Simulation summary

According to hybrid DFT (HSE06), AgCdGaTe2Se (space group Cc) (-3% biaxial strain in the (100) plane) has a lattice parameter a of 7.876 Å, a b-axis length of 12.71 Å, a c-axis lattice parameter of 7.469 Å, a density ρ of 5.908 g cm⁻³, an average nearest-neighbor distance of 2.544 Å and a d_min(Cd–first shell) of 2.637 Å.
At the HSE06+D3 level, triclinic InSeCl₇ (space group P1) (under 2 GPa) shows a lattice parameter a of 6.260 Å, a b-axis length of 8.093 Å, a c-axis lattice parameter of 9.640 Å, a density ρ of 3.110 g cm⁻³, an average nearest-neighbor distance of 2.256 Å and a d_min(In–first shell) of 2.307 Å.